DFT results

compound, case, functional, remark, O-H distance in the transition state (breaking bond) [Å], magnitude of the transition state's imaginary frequency (rigid slab) [cm-1], net Bader charge on the adsorbate in the transition state [e], zero-point correction to the forward barrier [eV]
"*COOH → *CO2 + *H on CO*-precovered Rh(211), 5.6 CO* nm⁻²", slab area 1.07 × 10⁻¹⁴ cm² per cell, rev-vdW-DF2, "the barrier may be too high, as the path starts above the reactants' lowest state", 1.38, 990, -0.42, -0.22